Simulation summary

Compound, Symmetry, System, Method, Remark, Result
Zn₂ScIn₃O₈, R-3m, -, DFT-HSE06, -, calculated minimum vertical band gap 3.519 eV
Na₂PbSe₂, P-3m1, -, DFT-r2SCAN, -, formation energy -1.0 eV atom⁻¹
V₂CuS₄, Imm2, at 5 GPa, MACE-MPA-0 (machine-learned potential), -, volume 17 Å3/atom
PtN₂O₂, R-3m, -, DFT (LDA), doubtful: it includes the strain energy of another functional's geometry, formation energy -0.5 eV atom⁻¹
Ca₂PdCuP₂, P-6m2, -, DFT-r2SCAN, -, volume 19 Å3/atom
hexagonal NbB₂, -, "(10-10) plane strained biaxially by +1.6%, remaining dimensions unchanged", PBEsol+SOC, without LO-TO splitting, highest optical phonon frequency at Γ 795 1/cm
Ti5Cr, Cmmm, -, DFT-PBEsol, -, density of states within about 0.2 eV of the Fermi energy 1.291 states/eV per atom; Voigt–Reuss–Hill shear modulus 47.77 GPa; Young's modulus (Voigt–Reuss–Hill average) 127.5 GPa; νH 0.335; vL (polycrystal) 6.111 km s⁻¹; transverse acoustic velocity vT in polycrystalline form 3.044 km s⁻¹
Ba₄O₃, P-43m, ε_biax = +2.4% in the (111) plane, DFT-PBEsol, -, E_strained − E_unstrained 5.516 meV per atom; mean biaxial stress (tension positive) 1.172 GPa